DFT results

compound; space group; case; theory; remark; result
gaseous RhCp(CO)(CNMe); -; name: carbonyl(cyclopentadienyl)(methyl isocyanide)rhodium; binary-encounter-Bethe (BEB) theory on Hartree-Fock orbitals with an ωB97M-V threshold; "not checked against measurements; Hartree-Fock's electronic state may differ from DFT's"; "total electron-impact ionization cross section at 50 eV 23.3 Å²; total electron-impact ionization cross section at 70 eV 25.0 Å²; total electron-impact ionization cross section at 100 eV 24.7 Å²; total electron-impact ionization cross section at 200 eV 20.1 Å²; total electron-impact ionization cross section at 500 eV 12.0 Å²; total electron-impact ionization cross section at 1000 eV 7.36 Å²"
orthorhombic TiSi (titanium monosilicide); Pnma; fluorine interstitial, p(F2) = 1 bar, compound formation neglected; r2SCAN; "not checked against measurements; beyond the dilute limit, so only a formal value"; "log10 of the solubility in F atoms per host atom (100 °C) 2.6; log10 of the solubility in F atoms per host atom (400 °C) -0.7"
aqueous cleavage of the Si-N bond of Si(NHSiH3)2F-NHSiH3 (a cluster model of silicon nitride) by NH2OH (by its O); -; 3 additional explicit water molecules, 1 M etchant, associative mechanism; r2SCAN-D4/SMD//B3LYP-D4; "this method missed its lab check; the change with temperature is unreliable; ωB97M-V's Si-N barriers are far below those from measured etch rates"; log10 of the Eyring rate per bond in s⁻¹ (80 °C, 1 mol/L of etchant) 3.3
elementary step Si2H6* → SiH3SiH2* + H* on the Si termination of tetragonal MoSi2(112) at 12.1 nm⁻² O precoverage; -; 1.24 nm² surface supercell; optB88-vdW//rev-vdW-DF2; "the same calculation in rev-vdW-DF2 missed its lab check on clean surfaces' barriers; the surface itself rearranges; the layer has a lower arrangement that the search missed; may include a further rebuilding of the surface"; "activation barrier from the adsorbed reactant 1.25 eV; reverse activation barrier from the separately adsorbed products 1.35 eV"
C2H6(ads) → C2H5(ads) + H(ads) on the Ir(211) surface; -; -; optB88-vdW//rev-vdW-DF2; not checked against measurements; reaction energy (each species adsorbed separately) -0.70 eV
cubic indium phosphide; F-43m; magnesium atom occupying an indium lattice site, Δμi = 0 for all elements, relative to the elemental phases; rev-vdW-DF2 with HSE06 band edges; not checked against measurements; "formation energy with Fermi level in mid gap -0.42 eV; most stable charge with Fermi level in mid gap -1 e"
α-aluminum oxide; R-3c; cobalt interstitial; HSE06; this charge state isn't settled; "distance from the Co atom to its nearest neighbour, O (charge +3) 1.87 Å; distance from the Co atom to its nearest neighbour, O (charge +2) 1.97 Å; distance from the Co atom to its nearest neighbour, O (charge +1) 2.04 Å; distance from the Co atom to its nearest neighbour, O (charge -1) 1.81 Å; distance from the Co atom to its nearest neighbour, O (charge -2) 2.02 Å; distance from the Co atom to its nearest neighbour, O (charge -3) 1.93 Å"
orthorhombic Ni2Si (dinickel silicide); Pnma; C bound to the Ni vacancy, minimum-energy V_Ni site, C neighbors: 3 Ni + 3 Si, incl. E_f(V_Ni), μ_C from CH4 consumed and H2 formed, μ_Ni from elemental Ni; RPBE on rescaled r2SCAN geometries; not checked against measurements; "solution energy (without zero-point energy) 4.94 eV; solution energy (with zero-point energy from r2SCAN) 4.39 eV"